formula	symmetry	theory	mean electron effective mass [electron masses]
LuGaO3	C2/m	PBE	0.35